Computed values

orthorhombic ErNiGe (Pnma) / r²SCAN / mass density 9.68 g/cm³ / E<sub>compound</sub> − E<sub>competing</sub> phases -46 meV atom⁻¹ / Fermi-level density of states 0.51 per eV per atom
Fe7Ga(PO4)8 (P1) / r2SCAN+U / mass density 2.69 g/cm³ / E<sub>compound</sub> − E<sub>competing</sub> phases 28 meV atom⁻¹
double perovskite Ba2MnMoO6 (Fm-3m) / r2SCAN+U / mass density 6.28 g/cm³ / E<sub>compound</sub> − E<sub>competing</sub> phases -37 meV atom⁻¹
orthorhombic Sc<sub>2</sub>Co<sub>5</sub>B<sub>4</sub> (Pbam) / r²SCAN / mass density 6.50 g/cm³ / E<sub>compound</sub> − E<sub>competing</sub> phases 109 meV atom⁻¹ / cohesive energy E<sub>c</sub> 5.53 eV/atom / Fermi-level density of states 0.24 per eV per atom